Computed values

formula, symmetry, system, experiment, theory, remark, result
Li5Mn4Ga5CrTe15, Cm, -, -, r2SCAN, -, volume 30 Å³ per atom
Bi3Rh2CoHf3, "Pnma, orthorhombic", (011) surface, -, r2SCAN, -, work function 3.4 eV
AgZn2AlO4, I-42m, -, -, r2SCAN, -, magnetic moment 0.0 μB per atom
Ta4Sr3KO12, "P-6m2, hexagonal", -, -, r2SCAN, -, volume 14 Å³ per atom
HfPt2Zn2O8, "Pnnm, orthorhombic", -, -, r2SCAN, -, density 9.23 g/cm³; energy above competing phases 52 meV/atom; cohesive energy 4.97 eV/atom
dimolybdenum boride, "I4/m, tetragonal", -, Mo2B (I4/mcm): superconducting temperature = 4.74 K, anisotropic Eliashberg theory in PBEsol, -, superconducting temperature by anisotropic Eliashberg theory 10.2 K
AlReGe, "I4mm, tetragonal", "temperature: 300, mass of: Re, mass: 99.0", -, "Boltzmann equation in r²SCAN, with Re's mass set to 99", -, "mean lattice thermal conductivity at 300 K by the Boltzmann equation in r2SCAN, with one element's mass changed 21.95 W/(m K); lattice thermal conductivity in its best direction at 300 K by the Boltzmann equation in r2SCAN, with one element's mass changed 24.53 W/(m K); lattice thermal conductivity in its worst direction at 300 K by the Boltzmann equation in r2SCAN, with one element's mass changed 16.80 W/(m K); ratio of the best direction's lattice thermal conductivity to the worst's at 300 K by the Boltzmann equation in r2SCAN, with one element's mass changed 1.46; mean lattice thermal conductivity with one isotope of each element at 300 K by the Boltzmann equation in r2SCAN, with one element's mass changed 23.44 W/(m K); mean width of the phonons, as a share of their frequency, at 300 K by the Boltzmann equation in r2SCAN, with one element's mass changed 0.48 %"
Ge5P12Se5, "Pm, monoclinic", -, -, r²SCAN+rVV10, -, volume 22 Å³ per atom
In2C3Te3, "P3m1, trigonal", temperature: 300, -, Boltzmann equation in the hybrid HSE06+D3, -, "mean lattice thermal conductivity at 300 K by the Boltzmann equation in HSE06 57.21 W/(m K); lattice thermal conductivity in its worst direction at 300 K by the Boltzmann equation in HSE06 0.58 W/(m K); ratio of the best direction's lattice thermal conductivity to the worst's at 300 K by the Boltzmann equation in HSE06 148.5; mean width of the phonons, as a share of their frequency, at 300 K by the Boltzmann equation in HSE06 3.08 %; share of the lattice thermal conductivity that is tunnelling between modes at 300 K by the Boltzmann equation in HSE06 1.06 %"
SrTl4Te3, "I4/mcm, tetragonal", "temperature: 600, bands: hse06, carriers: holes, doping: 19", -, phonons at Γ and the response to a field (r²SCAN), -, "static permittivity, as AMSET was given it 56.3; polar phonon's effective energy 11 meV"
cubic barium titanate, "Pm-3m, cubic", wavelength: 248, BaTiO3 (P4mm): electronic permittivity = 5.8 (from n squared), HSE06 with independent particles, -, absorption coefficient at 248 nm on HSE06's bands 35.20 per μm; electronic permittivity by independent particles on HSE06's bands 4.99; Abbe number on HSE06's bands 18.0
GaPdLi, "P-3m1, trigonal", (01-12) surface, -, r2SCAN, -, work function 4.1 eV
Ta2O3Br3, "Pmmm, orthorhombic", "gap: G0W0, wavelength: 589, thickness: 500", -, "r²SCAN with independent particles and G0W0's gap, at long wavelengths", -, long-wave refractive index by independent particles 1.96; long-wave birefringence by independent particles 0.172
SnCs4O4, "P-42_1c, tetragonal", -, -, r2SCAN, -, formation energy -1.6 eV per atom
Sb4O4BrF3, P21/m, -, -, r²SCAN+rVV10, -, magnetic moment 0.0 μB per atom
PtMgSi, "Pnma, orthorhombic", -, -, "r²SCAN, for the best-conducting or the mean polarisation", above a zero of ε1 at 3.73 eV that is too damped to count, energy of the lowest plasmon for the best-conducting or the mean polarisation 19.23 eV